Task: estimate the r2SCANh result for K2Mo3O10 (C2/c) (remark: without LO-TO splitting).
Answer: highest zone-center phonon 1012 cm⁻¹

Task: estimate the r2SCAN, for the best-conducting or the mean polarisation result for NaCl-type thorium mononitride (wavelength: 633, thickness: 10).
Answer: energy of the lowest plasmon for the best-conducting or the mean polarisation 2.72 eV and photon energy at which transitions between bands give an ε2 of 1 for the best-conducting or the mean polarisation 1.28 eV

Task: estimate the r2SCAN+U result for orthorhombic YTiO₃.
Answer: shear modulus 76 GPa and Young's modulus 202 GPa

Task: estimate the r²SCAN result for L21 Ru₂MnGa.
Answer: shear modulus 132 GPa and Young's modulus 332 GPa

Q: What does r²SCAN give for CaPbZr₂O₆ (Pmc2₁)?
A: The formation energy is -3.1 eV per atom.

Q: What does r²SCAN give for CsBa₂Bi₂O₇ (I4/mmm)?
A: The magnetic moment is 0.0 μB per atom.

Q: What does r²SCAN give for Be2SnSiSb4 (I-4)?
A: The lattice thermal conductivity along a at 300 K by the Boltzmann equation in r2SCAN is 27.14 W/(m K), the lattice thermal conductivity along b at 300 K by the Boltzmann equation in r2SCAN is 27.14 W/(m K), the lattice thermal conductivity along c at 300 K by the Boltzmann equation in r2SCAN is 22.98 W/(m K), the free path beyond which half of the heat is carried at 300 K by the Boltzmann equation in r2SCAN is 392.5 nm, the mean lattice thermal conductivity with one isotope of each element at 300 K by the Boltzmann equation in r2SCAN is 26.89 W/(m K) and the share of the heat-carrying phonons' scattering that is by four-phonon collisions at 300 K by the Boltzmann equation in r2SCAN is 7.6 %.

Q: What does HSE06 give for Mg₂CdO₃ (P-3m1)?
A: The formation energy is -2.2 eV per atom.

Task: estimate the r²SCAN result for SrLaMnNbO₆ (Pc).
Answer: formation energy -3.1 eV per atom

Task: estimate the the Wannier-Mott model (on r2SCAN's masses and permittivity) result for magnesium aluminum oxide spinel (Fd-3m).
Answer: binding energy of the exciton by the Wannier-Mott model 0.500 eV and radius of the exciton by the Wannier-Mott model 5.0 Å

Q: What does r2SCAN+rVV10 give for a (102) slab of CdIn₂GeN₄ (I-42m)?
A: The surface energy is 1.8 J/m².

Q: What does r²SCAN give for CaIn (I4/mmm)?
A: The product of λ and the phonons' mean square energy in r2SCAN, with any correction for spin-orbit coupling is 56 meV² and the logarithmic mean energy of the phonons that couple in r2SCAN, with any correction for spin-orbit coupling is 10.4 meV.